DFT results

the gas-phase reaction SnEt2 → SnHEt + C2H4 / transition-state theory on ωB97M-V//PBE0-D3(BJ) (remark: not checked against measurements; the saddle lies below the separated products) / common logarithm of the unimolecular rate coefficient in the high-pressure limit (s⁻¹), 200 °C: 3.2 / common logarithm of the unimolecular rate coefficient in the high-pressure limit (s⁻¹), 300 °C: 4.9 / common logarithm of the unimolecular rate coefficient in the high-pressure limit (s⁻¹), 400 °C: 6.2
gas-phase reaction B(OiPr)3 → BH(OiPr)2 + Me2CO / transition-state theory on r2SCAN-D4//PBE0-D3(BJ) (remark: not checked against measurements) / common logarithm of the unimolecular rate coefficient in the high-pressure limit (s⁻¹), 200 °C: -15.0 / common logarithm of the unimolecular rate coefficient in the high-pressure limit (s⁻¹), 300 °C: -9.9 / common logarithm of the unimolecular rate coefficient in the high-pressure limit (s⁻¹), 400 °C: -6.3
gas-phase reaction Ge(NiPr2)4 → Ge(NHiPr)(NiPr2)3 + propene / transition-state theory on PBE0-D3(BJ) (remark: not checked against measurements) / common logarithm of the unimolecular rate coefficient in the high-pressure limit (s⁻¹), 200 °C: -15.9 / common logarithm of the unimolecular rate coefficient in the high-pressure limit (s⁻¹), 300 °C: -10.9 / common logarithm of the unimolecular rate coefficient in the high-pressure limit (s⁻¹), 400 °C: -7.3
gas-phase reaction SnCl3(StBu) → SnCl3(SH) + Me2C=CH2 / transition-state theory on ωB97M-V//PBE0-D3(BJ) (remark: not checked against measurements) / common logarithm of the unimolecular rate coefficient in the high-pressure limit (s⁻¹), 200 °C: -5.4 / common logarithm of the unimolecular rate coefficient in the high-pressure limit (s⁻¹), 300 °C: -2.0 / common logarithm of the unimolecular rate coefficient in the high-pressure limit (s⁻¹), 400 °C: 0.5
gas-phase reaction GeCl3(NEtMe) → GeHCl3 + MeN=CHMe / transition-state theory on ωB97M(2)//PBE0-D3(BJ) (remark: not checked against measurements) / common logarithm of the unimolecular rate coefficient in the high-pressure limit (s⁻¹), 200 °C: -18.1 / common logarithm of the unimolecular rate coefficient in the high-pressure limit (s⁻¹), 300 °C: -12.6 / common logarithm of the unimolecular rate coefficient in the high-pressure limit (s⁻¹), 400 °C: -8.8
gas-phase reaction Zr(NMe2)3(NEtMe) → ZrH(NMe2)3 + MeN=CHMe / transition-state theory on ωB97M(2)//PBE0-D3(BJ) (remark: not checked against measurements; the saddle lies below the separated products) / common logarithm of the unimolecular rate coefficient in the high-pressure limit (s⁻¹), 200 °C: -5.0 / common logarithm of the unimolecular rate coefficient in the high-pressure limit (s⁻¹), 300 °C: -1.9 / common logarithm of the unimolecular rate coefficient in the high-pressure limit (s⁻¹), 400 °C: 0.4
gas-phase reaction ZrCl3(NiPr2) → ZrHCl3 + iPrN=CMe2 / transition-state theory on PBE0-D3(BJ) (remark: not checked against measurements; the saddle lies below the separated products) / common logarithm of the unimolecular rate coefficient in the high-pressure limit (s⁻¹), 200 °C: -5.8 / common logarithm of the unimolecular rate coefficient in the high-pressure limit (s⁻¹), 300 °C: -2.4 / common logarithm of the unimolecular rate coefficient in the high-pressure limit (s⁻¹), 400 °C: 0.0
gas-phase reaction InH2(OMe) → InH + MeOH / transition-state theory on r2SCAN-D4//PBE0-D3(BJ) (remark: not checked against measurements) / common logarithm of the unimolecular rate coefficient in the high-pressure limit (s⁻¹), 200 °C: -4.5 / common logarithm of the unimolecular rate coefficient in the high-pressure limit (s⁻¹), 300 °C: -1.3 / common logarithm of the unimolecular rate coefficient in the high-pressure limit (s⁻¹), 400 °C: 0.9
gas-phase reaction GeMe3(nBu) → GeHMe3 + C4H8, C4H8: 1-butene / transition-state theory on ωB97M-V//PBE0-D3(BJ) (remark: not checked against measurements) / common logarithm of the unimolecular rate coefficient in the high-pressure limit (s⁻¹), 200 °C: -28.4 / common logarithm of the unimolecular rate coefficient in the high-pressure limit (s⁻¹), 300 °C: -21.0 / common logarithm of the unimolecular rate coefficient in the high-pressure limit (s⁻¹), 400 °C: -15.8
gas-phase reaction AlCl2(OtBu) → AlCl2(OH) + Me2C=CH2 / transition-state theory on CCSD(T)//PBE0-D3(BJ) (remark: not checked against measurements) / common logarithm of the unimolecular rate coefficient in the high-pressure limit (s⁻¹), 200 °C: -13.2 / common logarithm of the unimolecular rate coefficient in the high-pressure limit (s⁻¹), 300 °C: -8.4 / common logarithm of the unimolecular rate coefficient in the high-pressure limit (s⁻¹), 400 °C: -5.1
gas-phase reaction SiF3(OEt) → SiHF3 + MeCHO / transition-state theory on CCSD(T)//PBE0-D3(BJ) (remark: not checked against measurements) / common logarithm of the unimolecular rate coefficient in the high-pressure limit (s⁻¹), 200 °C: -22.4 / common logarithm of the unimolecular rate coefficient in the high-pressure limit (s⁻¹), 300 °C: -16.1 / common logarithm of the unimolecular rate coefficient in the high-pressure limit (s⁻¹), 400 °C: -11.7
gas-phase reaction InCl2(OEt) → InCl2(OH) + C2H4 / transition-state theory on ωB97M-V//PBE0-D3(BJ) (remark: not checked against measurements) / common logarithm of the unimolecular rate coefficient in the high-pressure limit (s⁻¹), 200 °C: -14.7 / common logarithm of the unimolecular rate coefficient in the high-pressure limit (s⁻¹), 300 °C: -9.7 / common logarithm of the unimolecular rate coefficient in the high-pressure limit (s⁻¹), 400 °C: -6.2
the gas-phase reaction S(OiPr)2 → SH(OiPr) + Me2CO / transition-state theory on CCSD(T)//PBE0-D3(BJ) (remark: not checked against measurements) / common logarithm of the unimolecular rate coefficient in the high-pressure limit (s⁻¹), 200 °C: -10.4 / common logarithm of the unimolecular rate coefficient in the high-pressure limit (s⁻¹), 300 °C: -6.1 / common logarithm of the unimolecular rate coefficient in the high-pressure limit (s⁻¹), 400 °C: -3.2
the gas-phase reaction Y(iPr)3 → YH(iPr)2 + propene / transition-state theory on ωB97M-V//PBE0-D3(BJ) (remark: not checked against measurements; the saddle lies below the separated products) / common logarithm of the unimolecular rate coefficient in the high-pressure limit (s⁻¹), 200 °C: 5.8 / common logarithm of the unimolecular rate coefficient in the high-pressure limit (s⁻¹), 300 °C: 7.0 / common logarithm of the unimolecular rate coefficient in the high-pressure limit (s⁻¹), 400 °C: 7.9
the gas-phase reaction AlMe2(OMe) → AlHMe2 + HCHO / transition-state theory on ωB97M-V//PBE0-D3(BJ) (remark: not checked against measurements; the saddle lies below the separated products) / common logarithm of the unimolecular rate coefficient in the high-pressure limit (s⁻¹), 200 °C: -8.4 / common logarithm of the unimolecular rate coefficient in the high-pressure limit (s⁻¹), 300 °C: -4.6 / common logarithm of the unimolecular rate coefficient in the high-pressure limit (s⁻¹), 400 °C: -1.9
the gas-phase reaction Y(NEtMe)3 → YH(NEtMe)2 + MeN=CHMe / transition-state theory on ωB97M(2)//PBE0-D3(BJ) (remark: not checked against measurements; the saddle lies below the separated products) / common logarithm of the unimolecular rate coefficient in the high-pressure limit (s⁻¹), 200 °C: 1.0 / common logarithm of the unimolecular rate coefficient in the high-pressure limit (s⁻¹), 300 °C: 4.4 / common logarithm of the unimolecular rate coefficient in the high-pressure limit (s⁻¹), 400 °C: 6.7
gas-phase reaction Be(OEt)2 → Be(OH)(OEt) + C2H4 / transition-state theory on ωB97M-V//PBE0-D3(BJ) (remark: not checked against measurements) / common logarithm of the unimolecular rate coefficient in the high-pressure limit (s⁻¹), 200 °C: -16.3 / common logarithm of the unimolecular rate coefficient in the high-pressure limit (s⁻¹), 300 °C: -11.1 / common logarithm of the unimolecular rate coefficient in the high-pressure limit (s⁻¹), 400 °C: -7.3
the gas-phase reaction TaF4(NEtMe) → TaF4(NHMe) + C2H4 / transition-state theory on ωB97M(2)//PBE0-D3(BJ) (remark: not checked against measurements) / common logarithm of the unimolecular rate coefficient in the high-pressure limit (s⁻¹), 200 °C: -18.9 / common logarithm of the unimolecular rate coefficient in the high-pressure limit (s⁻¹), 300 °C: -13.2 / common logarithm of the unimolecular rate coefficient in the high-pressure limit (s⁻¹), 400 °C: -9.1
gas-phase reaction AsH2(iBu) → AsH + isobutane / transition-state theory on r2SCAN-D4//PBE0-D3(BJ) (remark: not checked against measurements; the products need a change of spin) / common logarithm of the unimolecular rate coefficient in the high-pressure limit (s⁻¹), 200 °C: -8.5 / common logarithm of the unimolecular rate coefficient in the high-pressure limit (s⁻¹), 300 °C: -4.7 / common logarithm of the unimolecular rate coefficient in the high-pressure limit (s⁻¹), 400 °C: -2.1
the gas-phase reaction CrO2(NMe2)2 → CrO2H(NMe2) + MeN=CH2 / transition-state theory on ωB97M-V//PBE0-D3(BJ) (remark: not checked against measurements) / common logarithm of the unimolecular rate coefficient in the high-pressure limit (s⁻¹), 200 °C: -11.2 / common logarithm of the unimolecular rate coefficient in the high-pressure limit (s⁻¹), 300 °C: -6.9 / common logarithm of the unimolecular rate coefficient in the high-pressure limit (s⁻¹), 400 °C: -3.9
gas-phase reaction InMe2(O2CH) → InHMe2 + CO2 / transition-state theory on PBE0-D3(BJ) (remark: not checked against measurements) / common logarithm of the unimolecular rate coefficient in the high-pressure limit (s⁻¹), 200 °C: -2.2 / common logarithm of the unimolecular rate coefficient in the high-pressure limit (s⁻¹), 300 °C: 0.6 / common logarithm of the unimolecular rate coefficient in the high-pressure limit (s⁻¹), 400 °C: 2.5
gas-phase reaction ZrCl3(OMe) → ZrHCl3 + HCHO / transition-state theory on r2SCAN-D4//PBE0-D3(BJ) (remark: not checked against measurements; the saddle lies below the separated products) / common logarithm of the unimolecular rate coefficient in the high-pressure limit (s⁻¹), 200 °C: -15.1 / common logarithm of the unimolecular rate coefficient in the high-pressure limit (s⁻¹), 300 °C: -9.7 / common logarithm of the unimolecular rate coefficient in the high-pressure limit (s⁻¹), 400 °C: -6.1
gas-phase reaction InH2(NMe2) → InH3 + MeN=CH2 / transition-state theory on ωB97M-V//PBE0-D3(BJ) (remark: not checked against measurements) / common logarithm of the unimolecular rate coefficient in the high-pressure limit (s⁻¹), 200 °C: -2.6 / common logarithm of the unimolecular rate coefficient in the high-pressure limit (s⁻¹), 300 °C: 0.2 / common logarithm of the unimolecular rate coefficient in the high-pressure limit (s⁻¹), 400 °C: 2.2
the gas-phase reaction Zn(nPr)Cl → ZnHCl + propene / transition-state theory on ωB97M-V//PBE0-D3(BJ) (remark: not checked against measurements) / common logarithm of the unimolecular rate coefficient in the high-pressure limit (s⁻¹), 200 °C: -10.0 / common logarithm of the unimolecular rate coefficient in the high-pressure limit (s⁻¹), 300 °C: -6.0 / common logarithm of the unimolecular rate coefficient in the high-pressure limit (s⁻¹), 400 °C: -3.1